First-principles data

crystal  symmetry  case  functional  remark  formation energy E_f [eV]
ordered Sn0.6Ge0.4  Cm  V_Sn^{0} defect (site 1 of 6), 30-atom cell, Ge-rich  LDA  doubtful: it includes the strain energy of another functional's geometry  1.93